Calculations on the Cu2NaKTe2(11-20) surface (P-3m1, trigonal) (slab thickness = 11.0 Å) with PBEsol yield an electron affinity of 2.88 eV. Calculations on the Au3Y2Ca(101) surface (P4/mmm, tetragonal) (slab thickness = 10.1 Å) with HSE06 yield a work function of 3.36 eV.